Calculated properties

compound & symmetry & case & functional & result \\
\hline
LaAu3Ge & Cm & - & DFT (r2SCAN) & DOS at EF with SOC 0.43 per eV per atom \\
Ti4Ir2Pd3 & C2/m & - & DFT (r2SCAN) & net magnetization 0.12 T; spin polarization at the Fermi level 27 % \\
CaSn3Br8 & R-3m & - & r²SCAN+rVV10 & number of electrons in occupied 5s states per Sn atom 2.0; DOS-weighted average of E − E_VBM over occupied Sn 5s states -4.97 eV; number of electrons in occupied 5p states per Sn atom 1.4; number of electrons in occupied 4p states per Br atom 5.4; DOS-weighted average of E − E_VBM over occupied Br 4p states -2.41 eV \\
MnIr4 & I4/m & 193Ir Mössbauer spectroscopy & DFT (r2SCAN) & iridium isomer shift referenced to metallic iridium 0.30 mm/s \\